1. TiN (100), bare, 1,3-dimethylimidazol-2-ylidene adsorbed, slab cell with a surface area of 1.16 nm²: r2SCAN+rVV10 (remark: not checked against measurements) energy of molecular adsorption, with negative values meaning bound -1.58 eV
2. amorphous Si3N4 with surface densities of 4.3 NH2 and 4.3 NH per nm², Mo(CO)6 adsorbed on a full inhibitor layer of butanoic acid (bound by nPrCOOH + NH2* → C4H7O2* + NH3; 4.3 per nm²), slab cell with a surface area of 1.16 nm²: r2SCAN+rVV10 (remark: not checked against measurements; one patch of a glass that a learned potential made; the slab has a lower form) energy of molecular adsorption, with negative values meaning bound -0.51 eV
3. amorphous TiO2 with 4.1 OH per nm², tricarbonyl(trimethylenemethane)ruthenium adsorbed on a full inhibitor layer of (dimethylamino)trimethylsilane (bound by SiMe3(NMe2) + H* → SiC3H9* + C2H7N; 3.4 per nm²), less one molecule per cell,, 1.46 nm² cell: r2SCAN+rVV10 (remark: not checked against measurements; one patch of a glass that a learned potential made) energy of molecular adsorption, with negative values meaning bound -0.61 eV
4. clean (110) surface of tungsten, trimethoxy(phenyl)silane adsorbed, slab cell with a surface area of 1.13 nm²: r2SCAN+rVV10 (remark: crowded by its periodic images) energy of molecular adsorption, with negative values meaning bound -4.71 eV
5. amorphous HfO2 with 6.7 OH/nm², 1,3-dimethylimidazol-2-ylidene adsorbed, slab cell with a surface area of 1.19 nm²: rev-vdW-DF2//r2SCAN+rVV10 (remark: not checked against measurements; one patch of a glass that a learned potential made) energy of molecular adsorption, with negative values meaning bound -1.50 eV
6. Cu2O(100) model of the Cu native oxide, with 5.6 bridging OH sites per nm², dicarbonyl(cyclopentadienyl)cobalt adsorbed, slab cell with a surface area of 1.43 nm²: rev-vdW-DF2//r2SCAN+rVV10 (remark: not checked against measurements) energy of molecular adsorption, with negative values meaning bound -0.66 eV
7. clean (111) surface of copper, SiH3(NSi2H6) adsorbed, slab cell with a surface area of 0.88 nm²: r2SCAN+rVV10 energy of molecular adsorption, with negative values meaning bound -1.33 eV
8. bare Mo(110), tricarbonyl(cycloheptatriene)molybdenum adsorbed on a full inhibitor layer of acetylacetone (enol) (bound by Hacac → C5H7O2* + ½ H2; 3.3 per nm²), 1.54 nm² cell: r2SCAN+rVV10 (remark: not checked against measurements) energy of molecular adsorption, with negative values meaning bound -0.68 eV
9. clean (0001) surface of ruthenium, tricarbonyl(2,3-dimethylbutadiene)ruthenium adsorbed on a full inhibitor layer of ethanol (bound by EtOH → C2H5O* + ½ H2; 5.7 per nm²), slab cell with a surface area of 1.57 nm²: rev-vdW-DF2//r2SCAN+rVV10 (remark: not checked against measurements) energy of molecular adsorption, with negative values meaning bound -0.37 eV
10. amorphous SiO2 with 4.1 OH per nm², bis(2,4-dimethylpentadienyl)ruthenium adsorbed on a full inhibitor layer of acetic acid (bound by AcOH + OH* → C2H3O2* + H2O; 3.4 per nm²), 1.45 nm² cell: optB88-vdW//r2SCAN+rVV10 (remark: not checked against measurements; one patch of a glass that a learned potential made; the slab has a lower form) energy of molecular adsorption, with negative values meaning bound -1.02 eV
11. amorphous Al2O3 with 7.2 OH/nm², H2 adsorbed on a full inhibitor layer of (diethylamino)trimethylsilane (bound by SiMe3(NEt2) + H* → SiC3H9* + C4H11N; 2.7 per nm²), slab cell with a surface area of 1.11 nm²: ωB97M-V//r2SCAN+rVV10 (remark: r2SCAN+rVV10 missed its lab check on layers' densities and losses; one patch of a glass that a learned potential made; the slab has a lower form) energy of molecular adsorption, with negative values meaning bound -0.07 eV
12. AlN(0001) slab in which three of every four top aluminum atoms carry NH2 and the fourth carries NH3, tetraisopropoxohafnium adsorbed, slab cell with a surface area of 1.00 nm²: optB88-vdW//r2SCAN+rVV10 (remark: not checked against measurements; crowded by its periodic images; the polar slab has an unscreened field) energy of molecular adsorption, with negative values meaning bound -1.63 eV